Simulation summary

| Crystal | Space group | System | Method | Remark | Result |
|---|---|---|---|---|---|
| Al4 As1 In2 N5 | P3m1, trigonal | neutral In monovacancy (site 1 of 2), 48-site supercell | DFT (r2SCAN) | doubtful: the moment doesn't fit the electron count, so bands are partly filled on this k-mesh | calculated gap between the highest occupied and lowest unoccupied levels 0.000 eV |
| Mg1 S2 Te2 Zn3 | Pm, monoclinic | S-site P (next to 1 Mg and 3 Zn), 1 in every 8 substituted | hybrid DFT (HSE06) | - | calculated gap between the highest occupied and lowest unoccupied levels 0.000 eV |
| CsO4Br | I41/amd | neutral Br vacancy, 24-atom cell | DSH | - | calculated gap between the highest occupied and lowest unoccupied levels 3.887 eV |
| La2 N6 P2 Sr1 | P-1, triclinic | neutral N monovacancy (site 3 of 3), 33-site supercell | CAM-B3LYP | - | calculated gap between the highest occupied and lowest unoccupied levels 3.130 eV; net magnetic moment of the simulation cell (spin only) 1 μB; largest local magnetic moment (spin contribution) 0.126 μB |
| Pb2 S1 Se3 Sn2 | R-3m, rhombohedral | neutral S monovacancy, 32-site supercell | AM05 | - | calculated gap between the highest occupied and lowest unoccupied levels 0.000 eV |
| 2H beta-gallium selenide | - | Ga-site Ru, 1 in every 16 substituted | DFT (LDA) | doubtful: the moment doesn't fit the electron count, so bands are partly filled on this k-mesh | calculated gap between the highest occupied and lowest unoccupied levels 0.000 eV |
| InGa4Sb5 | I-4 | Hg substituting for Ga, 1 in 12 | r2SCAN+rVV10 | - | calculated gap between the highest occupied and lowest unoccupied levels 0.000 eV |
| ordered Sn0.3125Ge0.6875 | P-4m2, tetragonal | neutral Sn monovacancy (site 3 of 3), 32-site supercell | hybrid DFT (HSE06) | - | calculated gap between the highest occupied and lowest unoccupied levels 0.000 eV |